Computed values

tetragonal ordered ZnSe₀.₅Te₀.₅ (P4̄m2), +1% uniaxial deformation along [110] | HSE06@PBE | theoretical direct band gap: 1.670 eV [measured: unstrained ZnSe0.5Te0.5 (alloy, F-43m): band gap = 2.12 eV]